Simulation summary

optB88-vdW//rev-vdW-DF2 predicts that the reaction CH3OH* → CH2OH* + H* on Rh(111) precovered with 11.9 F per nm² (1.01 nm² cell) (remark: not checked against measurements; includes a transfer of charge that depends on the cell, and is probably overstated) has a ΔE of reaction with adsorbates at infinite separation of 0.43 eV.
r²SCAN+rVV10//rev-vdW-DF2 predicts that the step Mo(PF$_{3}$)$_{6}$* → Mo(PF$_{3}$)$_{5}$* + PF$_{3}$* on the tetragonal polymorph of MoSi$_{2}$, (110) facet, Mo/Si-terminated (remark: this method puts whole depositions too far uphill) has a ΔE of reaction with adsorbates at infinite separation of -1.57 eV.
r²SCAN+rVV10 predicts that the ligand transfer F* + Zn(C2H5)2 → C2H5* + ZnF(C2H5), which hands C2H5 to a top Al atom (originally bonded to 5 F) on α-AlF$_{3}$(01-12) at its fivefold-coordinated site (A = 1.92 nm² per surface cell) (remark: not checked against measurements; the product has a lower form) has a ΔE$_{rxn}$ (separated reactants → separated products) of 1.75 eV and an energy to desorb the gaseous product of 2.55 eV.
HSE06-D3(BJ)//r²SCAN+rVV10 with a ωB97M-V cluster correction gives the reaction I* + H* → HI(g) (recombinative desorption) at two bonded surface atoms (Si-I and Ge-H) on Si(110) with all other surface sites terminated by H (lateral cell size 1.25 nm²) (remark: not checked against measurements) an energy of the separated products relative to the initial state of 2.86 eV, a reaction energy to the bound products, pre-desorption of 2.70 eV and an energy of desorption of the volatile reaction product of 0.17 eV.